Computed values

We ran optB88-vdW//rev-vdW-DF2 on the reaction CC(O)O* → CO2* + C* on Ru(10-15) precovered with 14.8 O per nm² (1.35 nm² cell) (remark: the same calculation in rev-vdW-DF2 missed its lab check on clean surfaces' barriers; the layer rearranges into a higher form than its reference, and a lower one may exist; the search may have missed a lower arrangement of the layer; it binds differently on the clean surface) and found that its ΔETS relative to the clean surface (gas-phase reference for both) is 3.11 eV. When a Li-on-Zn substitution next to a Sn-on-Ga substitution in indium gallium zinc oxide (InGaZnO4) (P2/m) (Ga and Zn ordered in rows, charge +1, spin 1/2, about C1 symmetry, nucleus: Sn with 5 O at 1.96 to 2.08 Å, part of the defect, 4.14 Å from the atom with the most spin) is calculated with HSE06 hybrid DFT (remark: the isotropic part lacks core polarization), the tin-119 hyperfine tensor eigenvalue with the smallest absolute value is 8.77 MHz, the A(¹¹⁹Sn) principal value (middle in magnitude) is 9.93 MHz and the largest-magnitude principal value of the ¹¹⁹Sn hyperfine tensor is 10.1 MHz. We ran rev-vdW-DF2 on r2SCAN+rVV10 geometries on one V atom on free-standing monolayer 1T-PtS2 with two S vacancies, one in each face and as close as they can be (remark: the same calculation in r2SCAN+rVV10 missed its lab check; may not be converged; the empty opening is metastable) and found that its energy at the top of the pass-through barrier, relative to the atom far from the sheet is -4.48 eV. When the band of the symmetric N-C stretch of CH3 bonded to N (mixed with the rock of CH3 bonded to N; 3 modes per cell) at the reacting site after the step O-H* + Hf(NMe2)4 → O-Hf(NMe2)3* + HNMe2 on AlN(10-10) slab with a single H adsorbed on every top-layer N and a single OH on every top-layer Al (supercell cross-section 0.9 nm²) is calculated with DFT (PBEsol) (remark: not checked against measurements; the product may have lower forms; rough, from few k-points), the in-plane infrared intensity Ix + Iy per cell is 500 km/mol. When anatase-phase TiO2 with 1 Ti replaced by Sc and 1 O replaced by Cl in a cell of 16 formula units (lowest-energy configuration found, zero stress, space group Pm, axes of the ideal anatase cell with a ≤ b) is calculated with DFT (PBEsol) (remark: the same calculation in r2SCAN+rVV10 missed its lab check; the cell is polar, so this may be a frozen ferroelectric's response), the ω_soft (E ∥ a) is 59 cm⁻¹, the frequency of the soft mode polarized along b is 60 cm⁻¹, the frequency of the soft mode polarized along c is 309 cm⁻¹, the soft-mode share of the a-axis lattice permittivity is 0.17, the Δε_soft/ε_ion along b is 0.16 and the c-axis soft-mode contribution normalized to the c-axis ionic dielectric constant is 0.12. When a B-on-Be substitution in wurtzite beryllia (P6_3mc) (spin-polarized, total moment 1 μB at charge state 0 and 0 μB at charge state -1) is calculated with DD-r2SCAN (remark: one charge is never the lowest (negative U); such barriers missed their lab check, and real ones can be far lower), the classical electron trapping barrier from configuration-coordinate potential energy curves, defect charge 0 before capture is 0.13 eV and the non-radiative electron-capture barrier by Marcus theory, starting from charge state 0 is 0.08 eV. We ran LDA on r2SCAN+rVV10 geometries on a metal-ferroelectric-metal stack of (111)-oriented Pca2_1 Hf0.5Zr0.5O2 and Pt(111) electrodes at zero bias (6 cation planes thick, ordered alloy, fcc Pt strained to fit the film, abrupt single-domain model, polarization counted from cubic fluorite, with Si in place of all the outermost cations at its top interface, polarized away from the top interface) (remark: not checked against measurements; an electrode reconstructed; rough, as the potential in the film isn't linear; the film became distorted at an interface) and found that its out-of-plane electric field E_film (negative if opposed to the polarization P) is -6.6 MV/cm. We ran r2SCAN meta-GGA on an additional C atom in a-Mo2C (avg. over cells, w/o ZPE) (remark: not checked against measurements; exchange with the host's own atoms wasn't searched, and may be easier; for H in metallic glasses such barriers are mostly above the measured ones; a learned potential made the glass) and found that its EP per atom, from diamond is 2.38 eV. When an O atom (bonded to 1 Ga and 3 Zn at 1.90 to 2.12 Å) in amorphous phase of In-Ga-Zn-O with 1:3:6 cation stoichiometry (defect-free quenched configuration #7) is calculated with r2SCAN meta-GGA (remark: such values missed their lab check; a learned potential made the glass), the ¹⁷O QCC (C_Q) is 1.28 MHz and the ηQ is 0.83. When an F atom (bonded to C; one of 6 alike) of intact adsorbed hexafluoroacetylacetone (enol) on hydroxylated wurtzite ZnO(0001), with 5.6 bridging OH per nm² (coverage 0.92 per nm²) is calculated with r2SCAN on r2SCAN+rVV10 geometries (remark: the slab has an unscreened polarization field; a bond of the surface opens), the Q_Bader of F (ground state) is -0.68 e, the Bader charge of F with the core hole (hole charge included) is 0.06 e, the core-hole-induced increase in the adsorbate's Bader electron count (overestimates CT) is 0.12 and the initial-state ΔBE(F 1s) range across like atoms (max − min) is 0.22 eV. We ran transition-state theory on PBEsol with r2SCAN+rVV10's prefactor on a single Co adatom at a densely packed step edge of Au(100) (remark: the same calculation in r2SCAN+rVV10 missed its lab check on barriers) and found that its single-path rate of adatom descent at the step via the hopping mechanism at 25 °C is 5.9e-10 s⁻¹, its single-path rate of adatom descent at the step via the hopping mechanism at 100 °C is 1.5e-05 s⁻¹, its single-path rate of adatom descent at the step via the hopping mechanism at 250 °C is 1.5 s⁻¹ and its single-path rate of adatom descent at the step via the hopping mechanism at 400 °C is 910 s⁻¹. When SiMe3Cl adsorbed on Ge(111), with one H on each top Ge atom (molecularly adsorbed at 0.80 per nm²) is calculated with r2SCAN+rVV10 (remark: not checked against measurements), the binding energy to the surface (negative if bound) is -0.28 eV. We ran r2SCAN meta-GGA on an O atom (bonded to 2 In and 1 Ga; 3.68 Å from the defect) at interstitial H (charge -1; as a hydroxyl; nearest metals In at 2.6 Å, Ga at 2.6 Å, In at 2.7 Å, Ga at 2.8 Å and In at 2.8 Å) in amorphous phase of In-Ga-Zn-O with 2:3:1 cation stoichiometry (remark: not checked against measurements; a learned potential made the glass; metals trap two of the electrons, and in HSE06 such forms are almost never as stable as charge +1; includes a lasting rearrangement of the glass; without the cell's charged background, about 0.2 eV higher per unit of positive charge; with the core hole its sign may differ) and found that its O 1s binding energy shift in the initial-state approximation, relative to the O mean in the pristine film is -0.49 eV and its O 1s binding energy shift in the initial-state approximation, relative to the same atom without the defect is -0.40 eV. When the gas-phase protolysis Ru(Me-amd)2(CO)2 + HCl → Ru(Me-amd)Cl(CO)2 + HMe-amd (HMe-amd: N,N'-dimethylacetamidine, Me-amd: N,N'-dimethylacetamidinate) is calculated with r2SCAN-D4//ωB97X-D3(BJ) (ωB97X-V for some structures) (remark: the same calculation in ωB97M-V missed its lab check on transition metals' reaction enthalpies), the ΔH of reaction at 298 K is 24.9 kJ mol⁻¹. When a hexagonal wurtzite Al0.67Sc0.33N(0001) slab between the Ti-terminated (111) surfaces of two TiN electrodes shorted together (8 cation planes thick, ordered alloy with zigzag chains of the rarer cation, rock-salt TiN strained to fit the film, abrupt single-domain model, with Hf in place of all the outermost cations at its top interface, polarized toward the top interface) is calculated with PBEsol on r2SCAN+rVV10 geometries (remark: not checked against measurements; the electrode is strained by up to 5.6%), the ΔΦBn (top interface, vs. stoichiometric interface) is -0.82 eV. When a Mo-on-Bi substitution in rhombohedral bismuth triselenide is calculated with r2SCAN+rVV10 with HSE06 band edges (remark: a charge may not be stable; such peaks were too low in GaN; this method missed its lab check on levels), the PL band maximum ħω_max for radiative capture of a CBM electron in charge state +1 is 0.40 eV. We ran HSE06 ΔSCF on an O atom (bonded to 3 Si at 1.70 to 1.83 Å; 4.1 Å from the defect's centre; 2.0 Å into the amorphous SiO2 from the interface) at an O vacancy (charge +2; 3.1 Å into the amorphous SiO2 from the interface) in a stack of a-Al2O3/a-SiO2 stack (remark: atoms' shifts narrowly missed their lab check; one small model of the interface; atoms move off their sites) and found that its O 1s chemical shift relative to the same atom in the absence of the defect is 2.54 eV. When an Ir-on-Ga substitution in gallium(III) arsenide (GaAs) (electrically neutral, 1x10^20 defects/cc) is calculated with r2SCAN + T-matrix and Boltzmann transport (remark: this method missed its lab check; rough, as its electronic state depends on the k-points; rough, as its distortion may be an artifact of one k-point), the phonon thermal conductivity at 200 K is 18.5 W m-1 K-1, the phonon thermal conductivity at 400 K is 12.3 W m-1 K-1 and the phonon thermal conductivity at 600 K is 9.21 W m-1 K-1. We ran HSE06 on r2SCAN geometries on a Zn atom (bonded to 5 O; 3.20 Å from the defect) at interstitial H (charge -1; as H on metal; nearest metals Zn at 1.7 Å, Zn at 1.8 Å, In at 2.9 Å, Zn at 3.0 Å and Zn at 3.2 Å) in amorphous In-Zn oxide (In:Zn = 1:2) (remark: such values missed their lab check; a learned potential made the glass; usually not the lowest form at this charge) and found that its C_Q(⁶⁷Zn) is 19.3 MHz. When WO2Cl2 adsorbed on Si-terminated tetragonal WSi2(112) precovered with 4.0 N(CH3)2 per nm² (cell cross-section 1.24 nm^2) is calculated with r2SCAN+rVV10//rev-vdW-DF2 (remark: the same calculation in rev-vdW-DF2 missed its lab check on clean surfaces; the surface itself rearranges; the layer rearranges into a higher form than its reference, and a lower one may exist), the ΔE_ads (negative for stable adsorption) is -1.97 eV. When a restructured, hydroxylated tetragonal-phase SrTiO3(001) slab, SrO-terminated, with OH bridging pairs of Sr and lattice OH, with 1.7 HCl per square nanometre adsorbed (1.21 nm^2 surface supercell) is calculated with RPBE//r2SCAN+rVV10 (remark: a rebuilt layer, which a real surface needn't reach), the change in vacuum level on surface modification, aligned to the potential in the slab interior is 0.96 eV. We ran DFT (PBEsol) on 1L-GeTe in the SnS-type phase (structure relaxed starting from a polar configuration) (remark: not checked against measurements) and found that its length of the armchair lattice vector is 4.236 Å, its a_zigzag is 4.174 Å, its thickness t between the top and bottom planes of atoms is 3.04 Å, its polar metal displacement (armchair direction) is 0.183 Å, its in-plane polarization P_2D is 255 pC/m and its effective charge from the dipole moment per metal atom divided by its polar displacement is 7.7 e. We ran DFT (PBEsol) on Cl diffusion along the Σ3 (112)[1-10] symmetric tilt grain boundary in fcc Cu (remark: the same calculation in r2SCAN missed its lab check; may depend on the cell's width) and found that its activation energy for diffusion along [1-10] (including any defect formation energy) is 1.03 eV, its minimum activation energy over directions, referenced to bulk diffusion is -0.57 eV and its Qgb,min − Q_bulk + E_seg is -1.07 eV. When a Cr-on-In substitution in indium(III) arsenide (InAs) (charge state +1, 2 unpaired electrons) is calculated with r2SCAN meta-GGA (remark: the host's gap nearly or wholly closes in this functional), the diagonal element of the isotropic on-site force-constant matrix of Cr is 9.6 eV/Å².